Simulation summary

2H-MoTe2 (P6_3/mmc), under 1 GPa; r²SCAN+rVV10; harmonic average of the effective mass of holes over crystal directions: 1.309 mₑ
1T-PtSe2 (P-3m1); r²SCAN+rVV10; electronic DOS in a window of about ±0.2 eV centered on the Fermi energy: 0.173 states/eV per atom
indium aluminum antimonide InAlSb2 (P3m1); PET-OMAD-S (machine-learned potential); elastic constant C44: 19.76 GPa; ν (Hill average): 0.293; calculated Vickers hardness (empirical relation): 3.335 GPa; polycrystalline longitudinal elastic wave velocity vl: 3.870 km/s; polycrystalline transverse sound velocity: 2.093 km/s; θD^el: 219.7 K
lead zirconium titanium oxide Pb2ZrTiO6 (Pmm2), +1% biaxial strain in (001), no Poisson relaxation; DFT (PBEsol) (remark: doubtful); harmonic average of the effective mass of holes over crystal directions: 0.542 mₑ
W4S5Se3 (Cm), Cm ordering, 25% unlike pairs; HSE06@PBE; theoretical band gap: 1.23 eV
CsCl-type MgPd (Pm-3m), +3% uniaxial strain along [001], other dimensions held; DFT (PBEsol); lowest optical phonon frequency at Γ (imaginary shown as negative): 233.1 1/cm
indium gallium nitride In3GaN4 (P3m1), +1% biaxial strain parallel to (0001); GFN1-xTB (tight binding); strain-induced change in total energy: 1.407 meV per atom; average in-plane stress (σxx + σyy)/2 (tensile > 0): 1.383 GPa
iron oxide Fe2O3 (R-3c), [0001] axis strained by -3%, remaining dimensions unchanged; DFT (PBE); net magnetic moment μ: 0.40 μB/atom; vs observed: unstrained Fe2O3 (α (hematite), R-3c): saturation moment per atom 0.002 μB (in a saturating field, along perpendicular to [111], weak ferromagnetic moment of canted antiferromagnet)